Calculated properties

1. LuAuSn in F-43m, No. 216: r2SCAN+rVV10 K_0 100 GPa
2. Na2Te in Fm-3m: PBE K_0 19 GPa
3. GdPd₆Bi in Fm-3m, No. 225: r2SCAN K_0 137 GPa
4. YAgZnAs₂ in P3m1, No. 156: r2SCAN+rVV10 K_0 83 GPa
5. GdAu in Pm-3m, No. 221: r2SCAN K_0 90 GPa
6. Ba(N₃)₂ in P2₁/m, No. 11: r2SCAN K_0 39 GPa; vs experimental value: bulk modulus = 42 GPa
7. NaTlTa₂O₆ in R-3, No. 148: r2SCAN K_0 43 GPa
8. LiAl₂SbO₆ in R3, No. 146: r2SCAN K_0 186 GPa